r²SCAN predicts that the point defect Sb_Zn (site 2 of 3) in Hg3Zn3S2Se4 (space group P3m1) (1 of 12 replaced) has a unit-cell edge length a of 4.161 Å, a lattice constant c of 20.46 Å, a ⟨d_NN⟩ (dopant site, 4-fold coordination) of 2.763 Å and a relative variation of the volume per atom of 2.690 %.
r²SCAN predicts that Pd8AuSn2 (space group C2/m) has a unit-cell edge length a of 14.16 Å, a b of 4.103 Å, a lattice constant c of 6.473 Å, a volumetric mass density of 12.04 g/cc, a mean nearest-neighbor separation of 2.686 Å and an angle β between the conventional lattice vectors a and c of 109.5 deg.